diamond cubic Si (Fd-3m), S on Si's site next to interstitial H, charge 0, spin 1/2, about C3v symmetry, nucleus: S with 3 Si at 2.33 to 2.34 Å, part of the defect, 2.33 Å from the atom with the most spin
functional: PBEsol on HSE06 geometries
remark: the cell is far too small for this state
³³S NQCC: 22.2 MHz
N↑ − N↓ in the atom's Voronoi cell: 0.040 electrons

4H-SiC (P63mc), S on C's site next to vanadium (V, which isn't a vacancy) on Si's site, 4H polytype, charge +1, spin 1, on the quasi-cubic site of C and the quasi-cubic site of Si, about C3v symmetry, nucleus: S with 3 Si at 2.18 Å and 1 V at 2.31 Å, part of the defect, 2.31 Å from the atom with the most spin
functional: HSE06
³³S NQCC: 7.49 MHz
quadrupole asymmetry parameter: 0.00
N↑ − N↓ in the atom's Voronoi cell: 0.031 electrons
s-orbital spin population in the atom's PAW sphere: -0.004 electrons
PAW-sphere p spin population of the atom: -0.018 electrons
atomic d spin population ρ$_d$ (PAW sphere): 0.017 electrons

quartz (silica) (P3$_2$21, trigonal), S$_{\mathrm{O}}$-Zr$_{\mathrm{Si}}$ pair, charge +3, spin 1/2, about C1 symmetry, nucleus: S with 1 O at 1.58 Å and 1 Si at 2.34 Å, part of the defect and with the most spin
functional: HSE06
remark: the sign means little, as η is near 1
³³S NQCC: 37.2 MHz
quadrupole asymmetry parameter: 0.99

baddeleyite-type hafnium oxide, S$_{\mathrm{O}}$-Ta$_{\mathrm{Hf}}$ pair, charge -1, spin 1, on the O site with 3 Hf at a mean 2.08 Å, about C1 symmetry, nucleus: S with 1 Ta at 2.33 Å, 3 Hf at 2.37 to 3.07 Å and 1 O at 2.68 Å, part of the defect, 2.33 Å from the atom with the most spin
functional: r²SCAN on HSE06 geometries
³³S NQCC: -6.78 MHz
N↑ − N↓ in the atom's Voronoi cell: 0.059 electrons